Simulation summary

- Al₆P₂Sb₃As (Cm): r2SCAN mixing energy relative to Al₃PAs₂ and Al₃PSb₂ in the Cm structure 10.82 meV per atom